r2SCAN run on Mn₂FeGe₃ [Cmmm] finished: interband ε2 at 0.5 eV = 26, interband ε2 at 0.75 eV = 22, interband ε2 at 1 eV = 19, interband ε2 at 1.25 eV = 18, interband ε2 at 1.5 eV = 18, interband ε2 at 2 eV = 23
r2SCAN run on TiZn15 [P-6m2] finished: mean Bader effective charge QB of Ti = 1.18 e, mean Bader effective charge QB of Zn = -0.08 e
r²SCAN+rVV10 run on KCe₂S₄ [Pnma] finished: magnetic moment per atom = 0.0 μB per atom
r²SCAN+rVV10 run on Cs2RbAlSb2 [Ibam] finished: elastic stiffness C44 = 5.2 GPa, elastic stiffness C55 = 11.6 GPa, elastic stiffness C66 = 4.7 GPa